Simulation summary

| Crystal | Case | Method | Remark | Result |
|---|---|---|---|---|
| surface-hydroxylated anatase TiO2(001) (4.7 OH_t/nm²) | I atom (in I3Ti; bonded to Ti; accepting an H bond from O; one of 3 alike) of the adsorbed product of the step O-H* + TiI4 → O-TiI3* + HI, 0.78 nm⁻² coverage | PBEsol ΔSCF on r²SCAN+rVV10 geometries | not checked against measurements; the real surface's full reconstruction is left out; the product may have lower forms | core-level I 3d5/2 binding-energy shift (relative to I bonded to Ti in gaseous titanium tetraiodide) -1.76 eV |
| Ge (germanium) | interstitial vanadium atom, at the measured lattice, charge +1, spin 2, about Td symmetry, nucleus: Ge with 4 Ge at 2.45 Å, 6.33 Å from the atom with the most spin, mean of 24 alike | PBEsol on HSE06 geometries | not a gapped ground state in this method | net spin on the atom (in its Voronoi cell) 0.006 electrons |